Calculated properties

r2SCAN predicts that MnRuAs (space group P-62m, #189) has an elastic shear modulus of 74 GPa and a modulus of elasticity in tension of 195 GPa.
r2SCAN gives Nb3Co4B7 (space group Cmcm, #63) an elastic shear modulus of 189 GPa and a modulus of elasticity in tension of 467 GPa.
r2SCAN gives Nb6OsPd (space group I4/mmm, #139) an elastic shear modulus of 75 GPa and a modulus of elasticity in tension of 200 GPa.
r2SCAN gives Hf2Zr2Al3 (space group P6/mmm, #191) an elastic shear modulus of 88 GPa and a modulus of elasticity in tension of 211 GPa.
r2SCAN predicts that ScTi3N4 (space group C2/m) has an elastic shear modulus of 191 GPa and a modulus of elasticity in tension of 465 GPa.
r2SCAN+rVV10 predicts that Hg3S2F2 (space group I213) has an elastic shear modulus of 11 GPa and a modulus of elasticity in tension of 30 GPa.
r2SCAN predicts that PtCu2Zn (space group P4/mmm, #123) has an elastic shear modulus of 73 GPa and a modulus of elasticity in tension of 192 GPa.
r2SCAN gives KCo2Se3 (space group P21/m, #11) an elastic shear modulus of 19 GPa and a modulus of elasticity in tension of 47 GPa.
r2SCAN gives ScNi2Ge (space group Fm-3m, #225) an elastic shear modulus of 28 GPa and a modulus of elasticity in tension of 80 GPa.
r2SCAN predicts that Ba3Ru2O9 (space group R-3c, #167) has an elastic shear modulus of 31 GPa and a modulus of elasticity in tension of 83 GPa.
r2SCAN gives Y2CoAl8 (space group P4/mmm, #123) an elastic shear modulus of 76 GPa and a modulus of elasticity in tension of 179 GPa.
r2SCAN gives PbNd4Te3 (space group I4/mmm, #139) an elastic shear modulus of 32 GPa and a modulus of elasticity in tension of 81 GPa.
r2SCAN predicts that YMn8Fe4 (space group Cm, #8) has an elastic shear modulus of 65 GPa and a modulus of elasticity in tension of 154 GPa.
r2SCAN+rVV10 predicts that Ti4PdZn (space group P4/mmm) has an elastic shear modulus of 61 GPa and a modulus of elasticity in tension of 159 GPa.
r2SCAN predicts that Yb3Ge5 (space group P-62m, #189) has an elastic shear modulus of 47 GPa and a modulus of elasticity in tension of 112 GPa.
r2SCAN predicts that CoPt7 (space group Fm-3m, #225) has an elastic shear modulus of 84 GPa and a modulus of elasticity in tension of 228 GPa.
r2SCAN+rVV10 gives Li3Ba2NbN4 (space group C2/c, #15) an elastic shear modulus of 34 GPa and a modulus of elasticity in tension of 87 GPa.
r2SCAN gives Sr5YO6 (space group C2/m) an elastic shear modulus of 65 GPa and a modulus of elasticity in tension of 160 GPa.
r2SCAN predicts that Mg2ScO3 (space group Immm) has an elastic shear modulus of 118 GPa and a modulus of elasticity in tension of 285 GPa.
r2SCAN+D4 predicts that Ta2Se (space group P4/nmm) has an elastic shear modulus of 43 GPa and a modulus of elasticity in tension of 110 GPa.
r2SCAN+U predicts that Mn2Cr3O12 (space group P21/c, #14) has an elastic shear modulus of 27 GPa and a modulus of elasticity in tension of 62 GPa.
r2SCAN+rVV10 gives Cu2GaAlTe4 (space group I-4, #82) an elastic shear modulus of 28 GPa and a modulus of elasticity in tension of 72 GPa.
r2SCAN gives beta-Nb2N an elastic shear modulus of 135 GPa and a modulus of elasticity in tension of 348 GPa.
r2SCAN+D4 gives LiH2SeI (space group Pmma, #51) an elastic shear modulus of 5 GPa and a modulus of elasticity in tension of 14 GPa.